Computed values

## C₄Cl₄S₃ (P1̄), at 1 GPa
HSE06+D3 results
unit-cell parameter a: 7.522 Å
cell parameter along the b axis: 7.810 Å
unit-cell parameter c: 8.574 Å
theoretical density: 2.127 g/cm^3
average nearest-neighbour interatomic distance: 1.643 Å
shortest Cl–neighbor distance in the first coordination shell: 1.679 Å

## NbSn₂Te₃SSe₂ (Cm)
optPBE-vdW results
electronic density of states near the Fermi level (within about 0.2 eV): 0.393 states/eV per atom

## CdFe₃N₄ (Pc)
vdW-DF-cx results
remark: doubtful: it includes the strain energy of another functional's geometry
formation enthalpy: -0.15 eV/atom

## FeCo5Li2 (I4/mmm)
MS0 results
magnetization M: 1.36 μ_B/atom

## CoPt₃Al₁₂ (P4/mmm), -2.25% biaxial strain in the (001) plane
r²SCAN results
V/N: 14.0 Å3/atom

## Fe₃Zn (Fm3̄m)
LDA results
electronic density of states near the Fermi level (within about 0.2 eV): 1.149 states/eV per atom
⟨vF⟩: 1.732 10⁵ m/s
DOS spin polarization near EF: -52.49 %
largest atomic spin magnetic moment: 2.205 μ_B

## RbPbCl₃ (R3̄), +1.6% biaxial strain in the (11-20) plane
PBEsol results
calculated band gap Eg: 3.62 eV

## MgHg₂S₃ (Cc)
SevenNet-0 (machine-learned potential) results
G_Hill: 13.58 GPa
Young's modulus (Voigt–Reuss–Hill average): 37.31 GPa
Voigt-Reuss-Hill Poisson ratio ν_VRH: 0.374
polycrystalline longitudinal elastic wave velocity vl: 3.466 km/s
polycrystalline shear wave velocity: 1.556 km/s
θD from elastic constants: 177.0 K

## Rb₂LaReN₄ (I4̄)
PBEsol results
formation enthalpy: -0.65 eV/atom

## Mg₂CrAsO₆ (Cmcm)
PBE+U results
largest atomic spin magnetic moment: 2.920 μ_B

## C₂H₅N₇O₄ (P2₁/c), at 0.5 GPa
HSE06+D3(BJ) results
lowest q = 0 optical phonon frequency ν_opt (minus sign if imaginary): 42.57 1/cm

## CaZn3In (I4mm), +2% biaxial strain in the (100) plane
LDA results
electronic density of states near the Fermi level (within about 0.2 eV): 0.441 states/eV per atom